Simulation summary

Crystal; Symmetry; Functional; Total magnetic moment per atom [Bohr magnetons per atom]
BiNaO3; C2/m; r²SCAN+rVV10; 0.00